Calculated properties

a-La₂Si₂O₇, reaction La-O + CH3OH → La-OCH3 + H-O of one molecule with one La-O bond, one representative scissile bond (2.51 Å), attacked La centre bound to 7 O, leaving-group O bound to 1 Si and 2 La at 97° and 136° to the scissile bond by rev-vdW-DF2 on r2SCAN+rVV10 geometries (remark: the same calculation in r2SCAN+rVV10 missed its lab check on reaction energies; a learned potential made the glass; other bonds change too; the search is unsure in glasses with a metal; the molecule falls apart with no barrier) -> ΔEr with respect to the isolated gas molecule and the empty glass host (exothermic if < 0) 1.35 eV
subsurface interstitial O under the Al-terminated RuAl(100) surface, the most weakly bound atom of an adsorbed layer of 9.8 O atoms/nm² (7 per cell), with the others left on the surface, most stable site 2.15 to 4.3 Å deep by rev-vdW-DF2 (remark: the layer reconstructs the surface, and other reconstructions may be lower) -> Δr_max of the host atoms (due to all O in the cell) 1.58 Å, substrate deformation energy per supercell caused by all its O atoms 5.77 eV
Mg/β-Mo₂N(001) (single adatom, clean surface) by r2SCAN+rVV10 (remark: this method missed its lab check on barriers; the slab's magnetism may be an artefact) -> Ed (hopping, easiest direction) 0.435 eV
zinc-blende GaSb (space group F-43m), interstitial Cl, in the lowest form on its migration path by HSE06 (remark: a rival form or path lies close; not checked against measurements) -> one third of the trace of the isotropic elastic dipole tensor, Tr(P)/3, in the -1 charge state with the Fermi energy at the valence-band edge (positive if the defect expands the lattice) 7.8 eV
gas-phase formation of TaBrI₄ and HI from TaI₅ and HBr by protonolysis by CCSD(T)//ωB97X-D3(BJ) (remark: the same calculation in ωB97M-V missed its lab check on activation energies; its basis overbinds saddles with such heavy atoms, so the barrier is probably too low) -> singlet TS enthalpy relative to isolated reactants (T = 298 K) 6.0 kJ/mol
fluorinated m-ZrO₂(-111) with 18.0 F/nm², ligand transfer F* + SiBr4 → Br* + SiFBr3, which hands Br to a top Zr atom (originally bonded to 5 F and 3 O), in-plane supercell area: 1.33 nm2 by r2SCAN+rVV10 (remark: not checked against measurements; the product has a lower form; the starting site has a lower form; the surface is metastable, as it has a lower form) -> reaction energy at infinite separation of both reactants and products 0.63 eV, E_des(product) 0.82 eV
H₂O₂* → 2 OH* on Cp-precovered Rh(111) (1.9 Cp/nm²), periodic surface cell of 1.57 square nanometres by harmonic transition-state theory on rev-vdW-DF2 (remark: this method missed its lab check on clean surfaces' barriers; any barrier to entering the layer is left out) -> log10(sr) at 300 °C, with sr the reactive sticking coefficient without blocking by the layer 0.0
amorphous In-Ga-Zn oxide (In:Ga:Zn = 2:1:3), O atom (bonded to 1 In and 3 Zn; 3.20 Å from the defect) at an O vacancy holding two H (charge 0; as two H on metals; the missing O was bonded to 4 In; nearest metals In at 2.2 Å, In at 2.3 Å, In at 2.4 Å, In at 2.8 Å and Zn at 3.0 Å) by r²SCAN (remark: such values missed their lab check; a learned potential made the glass) -> ¹⁷O quadrupolar coupling constant C_Q 1.28 MHz, electric-field-gradient (EFG) asymmetry η 0.19
fluorinated bixbyite Y₂O₃(111) surface (3.1 bridging F/nm²), C atom (in CHO2; bonded to H and 2 O) of reacted HCOOH (split into CHO2 (on Y) and H (on O)), areal coverage of 0.52 per square nanometer by HSE06 ΔSCF on r2SCAN+rVV10 geometries (remark: its lab check passed, but had no case like this; other products may be lower; less sure, as electrons probably drifted into a level that the hole pulls down) -> C 1s binding energy (referenced to the vacuum level of the adsorbate-free surface, calibrated to one measured line) 293.83 eV
Mo (space group Im-3m, No. 229), suspended (111)-oriented film, 1.18 nm in thickness,, conduction along [1-21] at 300 K, 13 atomic planes thick by RPBE on rescaled r2SCAN geometries (remark: not checked against measurements) -> ballistic conductance per unit width at E − EF = +0.1 eV 6.36 G₀/nm
prereaction complex for the ligand exchange Rh(CH₂CHCH₂)₃(g) + Zn(C₂H₅)₂(g) → Rh(CH₂CHCH₂)₂(C₂H₅)(g) + Zn(CH₂CHCH₂)(C₂H₅)(g), S = 0 by ωB97X-D3(BJ) -> d(Rh–C) for the bond broken by the reaction 2.14 Å, Rh–C Mayer BO (bond cleaved in the reaction) 1.70, d(Zn–C) for the bond broken by the reaction 1.98 Å, Zn–C Mayer BO (bond cleaved in the reaction) 0.96, distance between the Rh and C atoms that become bonded in the reaction 4.23 Å, Rh-C MBO (bond formed on reaction) 0.00
gaseous CrCp(CO)2(NO)⁻, doublet, anion of: dicarbonyl(cyclopentadienyl)(nitrosyl)chromium by ωB97X-D3(BJ) -> Hirshfeld atomic charge of Cr 0.27 e, Hirshfeld charge on the Cp ligand -0.36 e, Hirshfeld charge per carbonyl ligand -0.27 e, Hirshfeld charge on NO -0.39 e, Cr Hirshfeld spin population -0.21, total Hirshfeld spin population of the C5H5 fragment 0.04
hafnium oxide (HfO₂) (space group Pca2₁, No. 29), complex formed by an Y-for-Hf substitution and a Ta-for-Hf substitution, charge +1, spin 1/2, about C1 symmetry, nucleus: Ta with 7 O at 1.92 to 2.25 Å, part of the defect, 4.84 Å from the atom with the most spin by r2SCAN on HSE06 geometries (remark: transition-metal guests' couplings missed their lab check; the electron may be partly the host's own; the isotropic part lacks core polarization; in a test radical the isotropic part was over 25% off the all-electron value) -> dipolar hyperfine coupling constant of ¹⁸¹Ta (T in A∥ = a_iso + 2T) 0.21 MHz
HCOOH adsorbed on Ru(10-15) precovered with 2,3-dimethylbutadiene at 1.2 molecules per nm², 1.69 nm² cell, dmbd: 2,3-dimethylbutadiene by rev-vdW-DF2 (remark: an adsorbed state may be short-lived) -> smallest bond length between O of the adsorbate and Ru of the surface 2.03 Å, smallest bond length between C of the adsorbate and Ru of the surface 2.15 Å, maximum O-C bond length within the adsorbate 1.44 Å, carbon–hydrogen bond length in the adsorbate 1.10 Å, oxygen–hydrogen bond length in the adsorbate 0.98 Å
amorphous indium gallium zinc oxide with an atomic ratio of In:Ga:Zn = 1:1:4, Zn atom (bonded to 4 O at 1.95 to 2.05 Å) (the 2nd highest in coupling of 3 such), quenched, defect-free, sample ID 5 by LAK on r2SCAN geometries (remark: such values missed their lab check; a learned potential made the glass; the sign means little, as η is near 1) -> QCC C_Q for Zn-67 14.7 MHz
the aqueous oxidation of the Si-Si bond of SiHF-Si on an edge of a ten-atom cage cut from silicon and capped with H, as on a (100) face (a cluster model of silicon) by H2O2 with NH3, 3 further explicit waters, etchant at 1 mol/L, its parts already together, multistep oxidation by PBE0-D3(BJ)/SMD//B3LYP-D4 (remark: this method missed its lab check; in ωB97M-V/SMD it lies below a neighboring minimum, so is no barrier from that side) -> G_rel of the Si–O bond-forming, H-transfer transition state TS1 (25 °C, zero at separated reactants) 29.0 kJ/mol
Si(111) terminated with one H per outermost Si atom, etch step (*Si)2SiBr2 + Br2(g) → (*Si)SiBr3 + *SiBr (Br2 breaking the Si-Si back bond; once the site has reacted with 1 HBr), in-plane supercell area: 1.15 nm2 by ωB97M-V//r2SCAN+rVV10 (remark: not checked against measurements) -> reactant adsorption energy before reaction (negative means binding) -0.30 eV
amorphous In-Ga oxide (In:Ga = 2:1), Ga atom (bonded to 6 O; 3.94 Å from the defect) at an O vacancy (charge 0; the missing O was bonded to 2 In and 2 Ga; nearest metals In at 1.7 Å, Ga at 1.7 Å, In at 2.1 Å, Ga at 2.9 Å and Ga at 3.6 Å) by HSE06 on r2SCAN geometries (remark: such values missed their lab check; a learned potential made the glass; includes a lasting rearrangement of the glass) -> nuclear quadrupole coupling constant C_Q of ⁷¹Ga 22.0 MHz
o-HfO₂ (Pca21) with 6.25 cation % La filled layer by layer into adjacent cation planes stacked along [001] and compensating vacancies at 1.56% of the O positions, Hf₃₀La₂O₆₃ supercell, zero stress by r2SCAN+rVV10 (remark: not checked against measurements) -> orientationally averaged ε∞ 4.73
a-Ga-Zn-O (cation ratio Ga:Zn = 1:5), Ga atom (bonded to 4 O; 3.45 Å from the defect) at interstitial H (charge -1; as a hydroxyl; nearest metals Zn at 2.3 Å, Zn at 2.5 Å, Zn at 2.8 Å, Zn at 3.0 Å and Zn at 3.4 Å) by HSE06 on r2SCAN geometries (remark: such values missed their lab check; a learned potential made the glass; metals trap two of the electrons, and in HSE06 such forms are almost never as stable as charge +1; includes a lasting rearrangement of the glass; the sign means little, as η is near 1) -> nuclear quadrupole coupling constant C_Q of ⁷¹Ga -11.5 MHz
a-Ga-Zn-O (cation ratio Ga:Zn = 2:1), O atom (bonded to 2 Ga and 1 Zn at 1.84 to 1.92 Å), quenched, defect-free, sample ID 8 by r2SCAN with semicore states (remark: such values missed their lab check; a learned potential made the glass) -> ¹⁷O quadrupolar coupling constant C_Q 5.62 MHz
ordered Ga₀.₂₅Al₀.₇₅P (space group P-43m, No. 215), Te-for-P substitution, ordered phase of the alloy by DD-RSH-CAM (remark: a further charge may be stable; this method missed its lab check) -> highest stable charge state 1 e, q_min (lowest stable charge state) 0.00 e
HfO₂:Y,Gd (P21/c monoclinic), Y on 6.25% and Gd on 6.25% of cation sites, compensating vacancies on 3.12% of O sites, no applied stress, one SQS realization with cell contents Hf₂₈Y₂Gd₂O₆₂ by r2SCAN+rVV10 (remark: not checked against measurements) -> ΔE relative to the polar Pca2_1 phase -19.2 meV per formula unit
amorphous Ga₂O₃, O atom (bonded to 3 Ga; 3.03 Å from the defect) at interstitial H (charge -1; as a hydroxyl; nearest metals Ga at 2.4 Å, Ga at 2.4 Å, Ga at 2.9 Å, Ga at 3.3 Å and Ga at 3.4 Å) by r²SCAN (remark: not checked against measurements; a learned potential made the glass; metals trap two of the electrons; includes a lasting rearrangement of the glass; without the cell's charged background, about 0.2 eV higher per unit of positive charge; with the core hole its sign may differ) -> O 1s XPS binding energy shift (initial-state approximation) referenced to the mean of all O sites in the defect-free film 1.02 eV, ΔEB(O 1s, initial state) with respect to the same site in the defect-free cell 0.56 eV